InGa2P3 (P3m1), at 8 GPa; PBE; calculated electronic band gap: 1.3 eV
GaScN2 (P3m1); HSE06; calculated electronic band gap: 3.5 eV